formula  symmetry  case  theory  remark  result
BN  F-43m  C on B's site next to a vacancy of B, charge -1, spin 1/2, about Cs symmetry, nucleus: N with 4 B at 1.56 to 1.59 Å, 2.43 Å from the atom with the most spin  PBEsol on HSE06 geometries  -  ¹⁴N Fermi contact hyperfine constant 5.57 MHz; axial part b of the ¹⁴N hyperfine interaction (A∥ = a<sub>iso</sub> + 2b) 1.94 MHz; ¹⁴N quadrupole coupling constant e²qQ/h 0.07 MHz; integrated spin magnetization in the atom's Voronoi volume 0.031 electrons
wurtzite GaN  P63mc  Ca on Ga's site next to Cd on Ga's site, charge -1, spin 1/2, about Cs symmetry, nucleus: N with 4 Ga at 1.93 to 1.96 Å, 2.91 Å from the atom with the most spin, mean of 2 alike  r²SCAN on HSE06 geometries  in a test radical the isotropic part was over 25% off the all-electron value  ¹⁴N Fermi contact hyperfine constant 3.04 MHz; axial part b of the ¹⁴N hyperfine interaction (A∥ = a<sub>iso</sub> + 2b) 2.33 MHz
wurtzite AlN  P63mc  Sc on Al's site next to interstitial N, charge 0, spin 1/2, about Cs symmetry, nucleus: N with 4 Al at 1.87 to 1.90 Å, 2.74 Å from the atom with the most spin, mean of 2 alike  HSE06 hybrid DFT  -  ¹⁴N Fermi contact hyperfine constant 8.84 MHz; axial part b of the ¹⁴N hyperfine interaction (A∥ = a<sub>iso</sub> + 2b) 1.97 MHz; integrated spin magnetization in the atom's Voronoi volume 0.036 electrons; PAW-sphere s spin population of the atom 0.003 electrons; p contribution to the site's PAW-sphere spin magnetisation 0.025 electrons